When CuAu-ordered Ga₀.₅Al₀.₅N is calculated with GW (G0W0 from PBE), the calculated lowest direct bandgap is 4.085 eV.